* Ca4LuO(BO3)3 (space group Cm): r²SCAN √⟨u²⟩ per Cartesian component for Ca at 0 K 0.049 Å, √⟨u²⟩ per Cartesian component for Lu at 0 K 0.031 Å, √⟨u²⟩ per Cartesian component for B at 0 K 0.053 Å, √⟨u²⟩ per Cartesian component for O at 0 K 0.061 Å
* tetragonal hafnium tetrafluoride: r²SCAN √⟨u²⟩ per Cartesian component for Hf at 0 K 0.027 Å, √⟨u²⟩ per Cartesian component for F at 0 K 0.058 Å
* Dy(SeO3)Cl (space group Pnma): r²SCAN √⟨u²⟩ per Cartesian component for Dy at 0 K 0.033 Å, √⟨u²⟩ per Cartesian component for Se at 0 K 0.040 Å, √⟨u²⟩ per Cartesian component for Cl at 0 K 0.066 Å, √⟨u²⟩ per Cartesian component for O at 0 K 0.065 Å
* Gd2NBr3 (space group P-1, #2): r²SCAN+rVV10 √⟨u²⟩ per Cartesian component for Gd at 0 K 0.035 Å, √⟨u²⟩ per Cartesian component for N at 0 K 0.055 Å, √⟨u²⟩ per Cartesian component for Br at 0 K 0.050 Å
* D03-ordered CoFe3: r²SCAN √⟨u²⟩ per Cartesian component for Fe at 0 K 0.038 Å, √⟨u²⟩ per Cartesian component for Co at 0 K 0.037 Å
* GaRbH2AsO4F3 (space group C2/c, #15): r²SCAN √⟨u²⟩ per Cartesian component for Rb at 0 K 0.056 Å, √⟨u²⟩ per Cartesian component for Ga at 0 K 0.040 Å, √⟨u²⟩ per Cartesian component for H at 0 K 0.135 Å, √⟨u²⟩ per Cartesian component for As at 0 K 0.042 Å, √⟨u²⟩ per Cartesian component for O at 0 K 0.070 Å, √⟨u²⟩ per Cartesian component for F at 0 K 0.067 Å
* Fe2Cs3Br9 (space group P6_3/mmc, #194): r²SCAN+U+rVV10 √⟨u²⟩ per Cartesian component for Cs at 0 K 0.051 Å, √⟨u²⟩ per Cartesian component for Fe at 0 K 0.051 Å, √⟨u²⟩ per Cartesian component for Br at 0 K 0.053 Å
* AuF2 (space group Immm): r²SCAN+rVV10 √⟨u²⟩ per Cartesian component for Au at 0 K 0.037 Å, √⟨u²⟩ per Cartesian component for F at 0 K 0.066 Å
* WTaMnO6 (space group P4_2nm, #102): r²SCAN+U √⟨u²⟩ per Cartesian component for Mn at 0 K 0.043 Å, √⟨u²⟩ per Cartesian component for Ta at 0 K 0.028 Å, √⟨u²⟩ per Cartesian component for W at 0 K 0.027 Å, √⟨u²⟩ per Cartesian component for O at 0 K 0.055 Å
* benitoite-type TiBaSi3O9: r²SCAN √⟨u²⟩ per Cartesian component for Ba at 0 K 0.042 Å, √⟨u²⟩ per Cartesian component for Ti at 0 K 0.038 Å, √⟨u²⟩ per Cartesian component for Si at 0 K 0.041 Å, √⟨u²⟩ per Cartesian component for O at 0 K 0.058 Å
* brushite (CaHPO4·2H2O): r²SCAN+rVV10 √⟨u²⟩ per Cartesian component for Ca at 0 K 0.049 Å, √⟨u²⟩ per Cartesian component for H at 0 K 0.138 Å, √⟨u²⟩ per Cartesian component for P at 0 K 0.043 Å, √⟨u²⟩ per Cartesian component for O at 0 K 0.067 Å
* KCdZn2(BO3)2F (space group P-31c): r²SCAN √⟨u²⟩ per Cartesian component for K at 0 K 0.064 Å, √⟨u²⟩ per Cartesian component for Cd at 0 K 0.038 Å, √⟨u²⟩ per Cartesian component for Zn at 0 K 0.043 Å, √⟨u²⟩ per Cartesian component for B at 0 K 0.054 Å, √⟨u²⟩ per Cartesian component for O at 0 K 0.061 Å, √⟨u²⟩ per Cartesian component for F at 0 K 0.079 Å